DFT results

Formula & Space group & Theory & Result \\
\hline
skutterudite Ru$_{4}$SrSb$_{12}$ & - & r2SCAN meta-GGA & mean Bader charge (Sr) 1.44 e; mean Bader charge (Ru) -0.53 e; mean Bader charge (Sb) 0.06 e \\
TiSbSe3 & Pnma & r2SCAN+rVV10 & quadrupole coupling size (Sb) 281 MHz; highest NQR line (Sb) 83.3 MHz \\